Crystal, Symmetry, Method, Volume per atom [A^3/atom]
Y3FeGe3, C2/m, r2SCAN, 21.1